| formula | symmetry | functional | remark | result |
|---|---|---|---|---|
| Ba2AlOsO6 | Fm-3m, cubic | DFT-r2SCAN | - | magnetization M 0.00 Bohr magnetons per atom |
| Eu2Pd2In | C2/c, monoclinic | DFT-r2SCAN | - | Eu 5d PDOS per atom integrated over occupied states 1.5; europium 5d band centre (filled states only, Fermi level at zero) -2.35 eV; Eu 4f PDOS per atom integrated over occupied states 6.8; europium 4f band centre (filled states only, Fermi level at zero) -0.36 eV; Pd 4d PDOS per atom integrated over occupied states 9.3; palladium 4d band centre (filled states only, Fermi level at zero) -3.06 eV |
| BeMoF5 | C2/c, monoclinic | r²SCAN+U | - | effective electron mass m*e (∥ [101]) 0.57 m_e; effective electron mass m*e (∥ [10−1]) 36 m_e; electron effective mass along [010] 47 m_e |
| Ag3PO4 | C2/c, monoclinic | DFT-r2SCAN | - | C44 9.5 GPa; C55 16.6 GPa; C66 18.8 GPa; C15 -2.3 GPa; C25 1.3 GPa; C35 0.1 GPa |
| Ba6SrCa8 | R-3, rhombohedral | DFT-r2SCAN | - | modulus of elasticity in shear 4.8 GPa; E 12.6 GPa; Poisson's ratio 0.32; mass density 2.59 g/cc; bulk modulus −V(∂P/∂V) 11.7 GPa; universal anisotropy index A^U 3.8 |
| Zr4GeC2 | Cmcm, orthorhombic | DFT-r2SCAN | - | CIE L* 72; CIELAB a* -1; CIE b* 0.00; CIELAB chroma C* 1 |
| Ba3MgIr2O9 | P63/mmc | DFT-r2SCAN | - | density of states at the Fermi level 0.18 per eV per atom |
| TiNbFe2 | P4/mmm | DFT-r2SCAN | - | reflectance (λ = 450 nm) 51 %; reflectance (λ = 550 nm) 52 %; reflectance (λ = 633 nm) 52 %; reflectance (λ = 650 nm) 52 % |
| Sm6US12 | R-3 | DFT-HSE06 | 4f levels left out | computed minimum vertical gap between the valence and conduction bands 2.06 eV; computed E_gap with SO coupling 1.87 eV; computed lowest direct bandgap including spin-orbit interaction 1.89 eV |
| Y4Ga2Si5 | P2/m, monoclinic | DFT-r2SCAN | - | unscreened Drude ħω_p 3.78 eV; minimum unscreened plasma energy over polarizations 3.30 eV; energy of the lowest-lying plasmon 15.10 eV; solar absorptance αs (opaque) 45 %; luminous transmittance T_lum for a 10 nm thin film 20 %; bandwidth of hyperbolic dispersion 0.00 eV |
| C12H12N4O7 | P21, monoclinic | r²SCAN+rVV10 | - | shortest C–C bond length 1.37 Å |
| Ni5Ge2 | C2/c | DFT-r2SCAN | - | Ni 3d PDOS per atom integrated over occupied states 8.9; nickel 3d band centre (filled states only, Fermi level at zero) -1.96 eV; Ge 4s PDOS per atom integrated over occupied states 1.4; germanium 4s band centre (filled states only, Fermi level at zero) -10.03 eV; Ge 4p PDOS per atom integrated over occupied states 3.1; germanium 4p band centre (filled states only, Fermi level at zero) -4.87 eV |
| PtC10N2H8Cl4 | P-1, triclinic | r²SCAN+rVV10 | - | atomization energy per atom with SOC 4.79 eV per atom |
| LaNiRhAsP | P4/nmm, tetragonal | DFT-r2SCAN | - | E_f -1.07 eV per atom |
| YPt9Sn2 | P4/mmm, tetragonal | DFT-r2SCAN | - | average interband ε₂ between 800 and 2500 nm 30 |
| PtAu2In4 | P-1, triclinic | DFT-r2SCAN | - | platinum 5d density of states at the Fermi energy per eV per platinum atom 0.22; gold 5d density of states at the Fermi energy per eV per gold atom 0.069; indium 5s density of states at the Fermi energy per eV per indium atom 0.10; indium 5p density of states at the Fermi energy per eV per indium atom 0.41 |
| A15 Mo | - | DFT-r2SCAN | - | reflectance (λ = 450 nm) 64 %; reflectance (λ = 550 nm) 67 %; reflectance (λ = 633 nm) 70 %; reflectance (λ = 650 nm) 70 % |
| GdMn2Ge2 | I4/mmm, tetragonal | DFT-r2SCAN | - | Ge 4s PDOS per atom integrated over occupied states 1.4; germanium 4s band centre (filled states only, Fermi level at zero) -9.16 eV; Ge 4p PDOS per atom integrated over occupied states 3.3; germanium 4p band centre (filled states only, Fermi level at zero) -3.11 eV |
| LaPtCu2Ga2 | Cmmm | DFT-r2SCAN | - | Cu quadrupolar coupling magnitude 7.27 MHz; Cu NQR frequency ν_NQR (highest line) 3.66 MHz; Ga-site Vzz -6.19 ×10²¹ V/m²; EFG asymmetry parameter η at the Ga site 0.45; Ga quadrupolar coupling magnitude 25.6 MHz; Ga NQR frequency ν_NQR (highest line) 13.2 MHz |
| Ca3Pd2Al9 | Immm, orthorhombic | DFT-r2SCAN | - | Pd-site Vzz -3.23 ×10²¹ V/m²; EFG asymmetry parameter η at the Pd site 0.86; Pd quadrupolar coupling magnitude 51.5 MHz; Pd NQR frequency ν_NQR (highest line) 13.9 MHz |
| IrGaB | Cmcm, orthorhombic | DFT-r2SCAN | - | CIE L* 73; CIELAB a* 2; CIE b* 1; CIELAB chroma C* 2 |
| CsK2TlCl4 | P2/m, monoclinic | DFT-HSE06 | - | computed minimum vertical gap between the valence and conduction bands 5.14 eV; computed E_gap with SO coupling 4.80 eV; computed lowest direct bandgap including spin-orbit interaction 4.89 eV |
| HfTi5Zn6 | Immm | DFT-r2SCAN | - | density of states at the Fermi energy including spin-orbit interaction 0.27 per eV per atom; atomization energy per atom with SOC 3.40 eV per atom |
| CeBr2Cl | Cmcm, orthorhombic | r²SCAN+rVV10 shifted to the HSE06 gap | - | E_onset (direct absorption, α = 1/μm) 4.25 eV; computed absorption onset relative to the band gap 0.04 eV; E_onset (direct absorption, α = 10/μm) 6.50 eV; 589 nm absorption coefficient due to k-conserving transitions 0.00 per μm; η_max of an ideal 0.5 μm thick solar cell (direct transitions only) 0.0 % |